r²SCAN run on ordered CuGa₀.₅Al₁.₅ (P4̄m2) finished: a-axis lattice constant = 4.048 angstrom, c = 5.732 angstrom
r²SCAN run on MnZr₅Sb₃ (P6₃/mcm) finished: a-axis lattice constant = 8.667 angstrom, c = 5.840 angstrom